With ωB97M-V/C-PCM//B3LYP-D4, we obtain for aqueous-phase Si–Si bond scission by water (aided by H3PO4) in the Si(OH)3-SiH3 cluster model of Si (extra explicit waters: 3, etchant: 1 M, mechanism: associative) (remark: this method missed its lab check; the change with temperature is unreliable) a log10 of the pseudo-first-order Eyring rate constant per bond in s⁻¹ at 80 °C and 1 mol/L etchant of -4.1 and a log10 of the pseudo-first-order Eyring rate constant per bond in s⁻¹ at 160 °C and 1 mol/L etchant of -2.8.

With ωB97M-V//r2SCAN+rVV10, we obtain for In(acac)3 adsorbed on hydroxylated wurtzite ZnO(0001), with 5.6 bridging OH per nm² (coverage 0.69 per nm², intact) (remark: not checked against measurements; partly dissociated, with a bond stretched by over 18%; the slab has an unscreened polarization field; a bond of the surface opens) an electronic adsorption energy ΔE_ads, exothermic negative of -2.24 eV.

With r2SCAN-D4//ωB97X-D3(BJ), we obtain for the gas-phase dissociative electron attachment e⁻ + SnMeCl3 → SnCl3⁻ + CH3 (remark: not checked against measurements) a thermochemical threshold E_th(0 K) of -1.37 eV.

Calculations on the second transition state in the aqueous oxidation of the Si-H bond of Si(OH)F2-H by peracetic acid (3 further explicit waters, etchant at 1 mol/L, multistep oxidation; at this point: H transfer) with ωB97M-V/SMD//B3LYP-D4 yield a WBI of the Si–H bond to the leaving group of 0.83, an intrinsic atomic orbital (IAO) charge on the Si center of 1.72 e and a charge of the departing H atom in the intrinsic atomic orbital basis of -0.24 e.

With B2GP-PLYP-D3(BJ)//ωB97X-D3(BJ), we obtain for gaseous Ge2 (name: digermanium) (remark: not checked against measurements) an ionization energy without geometry relaxation of 7.55 eV, an IE_ad of 7.53 eV, an electron affinity (vertical) of 1.96 eV, an electron affinity E(optimized neutral) − E(optimized anion) of 1.95 eV and an anion vertical detachment energy of 2.04 eV.

With B2GP-PLYP-D3(BJ)//ωB97X-D3(BJ), we obtain for the gas-phase dissociative ionization e⁻ + Ir(OMe)3 → Ir(OMe)2 + OCH3⁺ (rearranged) + 2 e⁻ (remark: not checked against measurements; a ground state's spin is unsure) a thermochemical threshold E_th(0 K) of 10.01 eV.

Calculations on the reaction O(surface) + 2 HCl(g) → 2 Cl(surface) + H2O(g) on surface of amorphous Al2O3, initially clean, on which O atoms at an areal density of 0.9 nm⁻² have each been replaced with 2 Cl (A = 1.11 nm² per surface cell) with r2SCAN+rVV10 (remark: not checked against measurements; a rebuilt layer, which a real surface needn't reach; one patch of a glass that a learned potential made) yield a mean differential reaction energy over the range from zero to this coverage of -2.23 eV.

With B2GP-PLYP-D3(BJ)//ωB97X-D3(BJ), we obtain for the gas-phase dissociative electron attachment e⁻ + Zr(NEtMe)3 → Zr(NEtMe)2⁻ + NEtMe (remark: not checked against measurements; spin-contaminated) a thermochemical threshold E_th(0 K) of 3.66 eV.

Calculations on the nonpolar orthorhombic Pbcn polymorph of HfO2 in which Al occupies 12.5% of the metal positions and F occupies 6.25% of the anion positions (zero pressure, one Hf28Al4O60F4 SQS) with r2SCAN+rVV10 (remark: not checked against measurements) yield a short lattice constant of the pseudocubic cell of 4.861 Å, an intermediate edge length of the pseudocubic cell of 5.147 Å and a pseudocubic long-axis length of 5.617 Å.

Calculations on the reaction PH2* → PH* + H* (decomposition of an adsorbed fragment; the group's H moves to a surface C atom that is two bonds from its site) at two neighbouring top atoms (C-PH2 and bare C) on otherwise hydrogen-covered 4H-SiC(000-1) (lateral cell area of 0.98 nm²) with HSE06-D3(BJ)//r2SCAN+rVV10 with a CCSD(T) cluster correction (remark: r2SCAN+rVV10 missed its lab check on barriers) yield an E_a of 0.62 eV and a barrier for the reverse reaction of 1.64 eV.

With r2SCAN+rVV10, we obtain for a Si atom (in C3H9Si; bonded to 3 C, and to 2 Cu of the surface) of the adsorbed product of the step SiMe3(NMe2) → SiMe3* + NMe2* on clean Cu(111) surface (adsorbate coverage of 1.14 per nm²) (remark: the product may have lower forms) a minimum Si–C bond length of 1.89 Å, a maximum Si–C bond length of 1.90 Å, a shortest adsorbate–surface Si–Cu distance of 2.48 Å, a d_max(Si–Cu) to the surface of 2.59 Å and a height above the topmost non-hydrogen atom of the adsorbate-free surface of 2.2 Å.

With rev-vdW-DF2, we obtain for the reaction Al(Me-amd)(CH3)* → Al(CH3)* + Me-amd* on Ru(0001) (Me-amd: N,N'-dimethylacetamidinate) (remark: this method missed its lab check) a forward activation barrier from the adsorbed reactant of 0.38 eV.

Calculations on an O atom (bonded to 2 Si of the surface) of reacted O3 (split into O (on Si) and O2 (on N and Si)) on clean β-Si3N4(0001) surface (adsorbate coverage of 0.67 per nm²) with r2SCAN ΔSCF on r2SCAN+rVV10 geometries (remark: not checked against measurements; the surface is metastable, as it has a lower form; other products may be lower) yield a BE(O 1s) − BE(O 1s, O bonded to O in O3 gas) of -4.48 eV, an initial-state term of ΔE_B(O 1s) relative to O bonded to O in gaseous O3 of -2.43 eV and a screening contribution to the O 1s binding energy shift vs. O bonded to O in gaseous O3 of -2.05 eV.

Calculations on an O atom (of a hydroxyl; neighbours In at 2.17 Å (which has 5 O), In at 2.29 Å (6 O), In at 2.37 Å (6 O); H at 0.986 Å; 0.99 Å from the defect) at interstitial H (charge +1; as a hydroxyl; nearest metals In at 2.5 Å, Ga at 2.7 Å, In at 2.7 Å, In at 2.8 Å and In at 3.1 Å) in amorphous phase of In-Ga-Zn-O with 2:1:1 cation stoichiometry (broadened by 1 eV, energy scale aligned to the experimental peak of ZnO) with r2SCAN with half a core hole (remark: such values missed their lab check; a learned potential made the glass) yield an O K-edge absorption threshold (taken at a cross-section of 0.25 Mb) of 533.13 eV, an O K-edge XAS centroid (528–548 eV) of 539.83 eV, an O K-edge NEXAFS peak position (1st of 3) of 535.2 eV, an O K-edge XAS peak position (peak 2 of 3) of 540.2 eV and an O K-edge photoabsorption peak location (no. 3 of 3) of 546.3 eV.

With DFT (r2SCAN), we obtain for an In atom (bonded to 5 O; 3.96 Å from the defect) at an O vacancy holding one H (charge -1; as H on metal; the missing O was bonded to 2 In and 1 Ga; nearest metals In at 1.9 Å, In at 2.1 Å, Ga at 2.9 Å, In at 3.1 Å and Ga at 3.2 Å) in amorphous phase of In-Ga-Zn-O with 4:2:3 cation stoichiometry (remark: such values missed their lab check, which had only other elements; a learned potential made the glass; it may ionize in a larger cell; metals trap two of the electrons, and in HSE06 such forms are almost never as stable as charge +1; includes a lasting rearrangement of the glass; the sign means little, as η is near 1) a C_Q(¹¹⁵In) of 151 MHz and a η (EFG) of 0.90.

With r2SCAN-D4/SMD//B3LYP-D4, we obtain for the aqueous cleavage of the Si-H bond of Si(SiH3)(SnH3)(OH)-H (a cluster model of SiGeSn) by HF2⁻ (3 further explicit waters, etchant at 1 mol/L, direct path with no adduct) (remark: this method missed its lab check; a lower path may exist) a maximum Gibbs energy rise from the reactants or any minimum to a later transition state at 25 °C of 103.3 kJ mol⁻¹ and a log10 of the pseudo-first-order Eyring rate constant per bond in s⁻¹ at 25 °C and 1 mol/L etchant of -5.3.

With HSE06 on r2SCAN geometries, we obtain for an O atom (bonded to 2 In, 1 Ga and 1 Zn at 1.97 to 2.26 Å) in non-crystalline InGaZnO4 formed by cooling at 3 kelvin per picosecond (quenched structure 1, no defects) (remark: such values missed their lab check; a learned potential made the glass) a C_Q (e²qQ/h) of ¹⁷O of 1.71 MHz.

With hybrid DFT (HSE06), we obtain for an O atom (bonded to 2 Al at 1.79 to 1.92 Å and 1 Zr at 2.22 Å; 1.0 Å into the amorphous Al2O3 from the interface) in a stack of orthorhombic Hf0.5Zr0.5O2(100)/amorphous Al2O3 stack (remark: one small model of the interface; the alloy is an ordered stand-in) an IAO-derived net atomic charge q(O) in the ground state of -0.87 e.

With r2SCAN+rVV10//rev-vdW-DF2, we obtain for the reaction Al(EtCp)I2* → AlI2* + (EtCp)* on Al/Ir-terminated IrAl(110) (remark: this method puts whole depositions too far uphill) a reaction energy relative to isolated adsorbed species, without coadsorbate interactions of 0.33 eV.

With rev-vdW-DF2//r2SCAN+rVV10, we obtain for the removal of one surface atom as Ti(g) on initially bare TiN(100), after adsorbing 11.2 O per nm² (0.71 nm² cell) (remark: not checked against measurements; a rebuilt layer, which a real surface needn't reach; an upper bound; the slab may be too thin) an E_rem, lowest value among the sites found, any ligands sourced from the surface of 13.43 eV.

With DD-r2SCAN, we obtain for Tc on Hf's site in monoclinic HfO2 (P21/c) (net spin 0 μB at charge -3 and 1 μB at charge -4, in a metastable form at charge -3) (remark: one charge is never the lowest (negative U); a lower electronic state was found; the host also self-traps holes; such barriers missed their lab check, and real ones can be far lower) a Marcus barrier height for hole trapping at the defect with charge -4 of 2.41 eV.

With DFT (r2SCAN), we obtain for the vacancy–O complex (Vac_N–O_N) in wurtzite GaN (P63mc, No. 186) (most stable geometry for each charge state) (remark: not checked against measurements) a minimum principal component of the elastic dipole tensor for q = 0 (positive = expansive) of -8.7 eV, an intermediate eigenvalue of the elastic dipole tensor in charge state 0 (positive for lattice expansion) of -6.3 eV and an elastic dipole tensor, max. principal value (q = 0, > 0 for expansion) of 9.5 eV.

With rev-vdW-DF2 on r2SCAN+rVV10 geometries, we obtain for the reaction Si-O + H2O → Si-OH + H-O of one molecule with one Si-O bond in amorphous MgSiO3 (lowest found in a search over such bonds) (remark: barely checked against measurements; a learned potential made the glass; probably about 0.2 eV too low, to judge by coupled cluster on molecules; the search is unsure in glasses with a metal; the attacked bond doesn't fully break) a transition state energy E_TS (referenced to the free gas and pristine glass) of 0.10 eV.

With DFT (r2SCAN), we obtain for ferroelectric orthorhombic (Pca2_1) HfO2 with 1.56% uncompensated oxygen vacancies (per O site) (unstressed, Hf32O63 simulation cell, uniform polarization switching through a tetragonal intermediate structure) (remark: the same calculation in r2SCAN+rVV10 missed its lab check; real films switch at far lower fields) an ideal coercive field from the steepest point of the switching energy profile, forward of 19.2 MV/cm and an E_c (intrinsic, max. path slope, backward) of 18.9 MV/cm.